Calculated properties

According to HSE06, Li$_2$FeP$_4$O$_{12}$ (No. 5) has a computed least direct gap of 4.33 eV, a density of 3.02 g/cm³ and an energy above competing phases of 15 meV/atom. According to HSE06, Ca$_5$ZnO$_6$ (No. 12) has a computed least direct gap of 5.15 eV. According to HSE06, Cs$_2$CoFe$_2$O$_6$ (No. 8) has a computed least direct gap of 2.85 eV, a density of 4.11 g/cm³ and an energy above competing phases of 26 meV/atom. At the HSE06 level, alumotantite (aluminum tantalate) shows a computed least direct gap of 5.03 eV. At the HSE06 level, CaBe4CN2 (R-3m) shows a computed least direct gap of 3.28 eV. At the r²SCAN+rVV10 level, Cu$_2$ZnSnO$_4$ (No. 15) shows a computed least direct gap of 0.81 eV. According to HSE06, Fe$_3$CrC$_2$O$_4$F$_{12}$ (No. 8) has a computed least direct gap of 3.81 eV. According to r²SCAN, CaRu$_2$Se$_5$ (No. 2) has a computed least direct gap of 0.84 eV. At the r²SCAN+U level, Hf$_2$TiO$_5$ (No. 29) shows a computed least direct gap of 1.17 eV. At the HSE06 level, AgBiO$_2$ (No. 11) shows a computed least direct gap of 2.82 eV. At the r²SCAN level, Mg$_3$B$_2$N$_4$ (No. 25) shows a computed least direct gap of 1.87 eV. According to r²SCAN+rVV10, Ba$_2$SmMgN$_3$ (No. 12) (remark: 4f levels left out) has a computed least direct gap of 1.35 eV. According to r²SCAN, LaN4ScSr3 (P4mm) has a computed least direct gap of 0.91 eV. According to r²SCAN, CaAuAlO4 (P212121) has a computed least direct gap of 2.67 eV. At the HSE06 level, NaFeAlH$_6$ (No. 216) shows a computed least direct gap of 3.03 eV. According to HSE06, Mg$_2$Al$_4$ZrSiN$_8$ (No. 1) has a computed least direct gap of 4.73 eV and a computed band gap with spin-orbit coupling of 4.48 eV.